DFT results

formula; system; functional; remark; impurity segregation energy with respect to the substitutional position in bulk Ru (negative = attractive) [eV]
Pd impurity at the Σ7 (213̄0)[0001] symmetric tilt grain boundary in hexagonal close-packed Ru; substituting on the most open Ru site, one solute atom per 0.61 nm²; r²SCAN; this method missed its lab check; -0.82